Calculated properties

Ta₃Se₄S₂, 2D sheet
functional: SCAN
density of states within about 0.2 eV of the Fermi level: 0.491 states/eV per atom

tetragonal Pd₃Ni₃Mn₂N₂ [P4mm, No. 99], on the lattice of Pd3Ni3Zn2N2
functional: PBE
mean distance to the nearest neighbour: 2.094 Å
mean distance from the Mn site to its 12 nearest neighbours: 2.807 Å

monoclinic HfTiSiGe [Pm, No. 6]
functional: PBEsol
energy of formation: -0.54 eV/atom

cubic KCdI₃ [Pm3̄m, No. 221], at 2 GPa
functional: PBEsol
remark: without LO-TO splitting
top optical phonon: 152 cm-1

monoclinic AlPS₂Te₂ [C2, No. 5]
functional: PBE+D3(BJ)
remark: without LO-TO splitting
top optical phonon: 511 cm-1

BiSb3S6, sheet
functional: PBE+D3
calculated band gap: 1.57 eV

rhombohedral Cd₂STe [R3̄m, No. 166]
functional: TPSS
density of states within about 0.2 eV of the Fermi level: 0.225 states/eV per atom
mean Fermi velocity: 5.186 10⁵ m/s

triclinic La₂MnSiO₆ [P1̄, No. 2]
functional: HSEsol
remark: not the ground state
net moment: 0.50 μB/atom

hexagonal CaPb₂ [P6₃/mmc, No. 194]
functional: r2SCAN
volume: 32.3 Å³/atom

spinel NiCo₂S₄, +1.6% uniaxial strain along [110]
functional: PET-OMat-S (machine-learned potential)
volume: 14.6 Å³/atom

triclinic Ag₂CO₃ [P1̄, No. 2], on the lattice of Na2CO3
functional: r2SCAN
calculated smallest direct gap: 1.369 eV

YScB4N6 [Cm]
functional: r2SCAN
remark: doubtful
hole mass (harmonic mean over directions): 0.809 m_e